Within PET-OMat-S (machine-learned potential), Pd2Pt7AuAg [Cm, #8] is found to have a volume of 15.9 Å³/atom.